First-principles data

| Formula | Space group | Case | Theory | Remark | net μ_spin per cell [Bohr magnetons] | Highest spin moment of any atom [Bohr magnetons] |
|---|---|---|---|---|---|---|
| Na2MnGeO4 | Pc | neutral Ge vacancy, 32-atom cell | r2SCAN | - | 16 | 3.172 |
| In2GaN3 | R3 | neutral vacant In site (site 1 of 2), supercell of 24 atoms | r²SCAN+rVV10 | - | 3 | 0.527 |
| KClF6 | R-3 | Se incorporated on the Cl sublattice, 1 out of 4 | r2SCAN | - | 0.998 | 0.197 |
| KHBr2 | P6_3/mmc | neutral H interstitial, supercell of 32 atoms | r2SCAN | doubtful: two programs disagree under PBEsol | 1 | 0.424 |
| Ga3PAs2 | P3m1 | neutral antisite P on the Ga sublattice (site 2 of 6), supercell of 36 atoms | PBEsol | doubtful | 0.120 | 0.014 |
| YGaAl2N4 | Pm | neutral vacant N site (next to 1 Al, 2 Ga and 1 Y), supercell of 32 atoms | LDA | doubtful: the moment doesn't fit the electron count, so bands are partly filled on this k-mesh | 0.773 | 0.113 |
| Ga3N2P | Cm | Si incorporated on the N sublattice (site 3 of 4), 1 out of 12 | r²SCAN0 | - | 1 | 0.230 |
| NiZnGeO4 | Cmcm | F incorporated on the O sublattice (3-fold site), F doping level: 12.5% | MS2 | not the ground state; doubtful: the moment doesn't fit the electron count, so bands are partly filled on this k-mesh | 3.124 | 1.695 |
| cubic barium silicide | - | Ce incorporated on the Ba sublattice, 1 out of 8 | r2SCAN | doubtful: the moment doesn't fit the electron count, so bands are partly filled on this k-mesh | 1.333 | 1.105 |
| magnesium monoxide | Fm-3m | Hf incorporated on the Mg sublattice, 1 out of 27 | BEEF-vdW | - | 1.926 | 1.159 |
| thortveitite-type dimanganese diphosphate | - | Fe incorporated on the Mn sublattice, 1 out of 8 | r²SCAN+rVV10 | not the ground state | 39 | 4.402 |
| Fe2Co5Ni | I4/mmm | neutral antisite Ni on the Co sublattice (next to 8 Co and 4 Fe), supercell of 32 atoms | PBEsol | - | 53.41 | 2.569 |
| H6AlO4I | C2/c | Se substituting for I, 1 in 4 | SOGGA | - | 1 | 0.506 |
| CaHfSiO5 | C2/c | Bi incorporated on the Si sublattice, 1 out of 4 | r2SCAN | - | 1 | 0.264 |
| HgZn7S4Te4 | P3m1 | As incorporated on the Te sublattice (site 4 of 4), 1 out of 12 | r²SCAN+D3(BJ) | doubtful | 0.052 | 0.015 |
| Sr2CaNAs | Imma | S incorporated on the As sublattice, 1 out of 6 | HLE16 | - | 0.998 | 0.109 |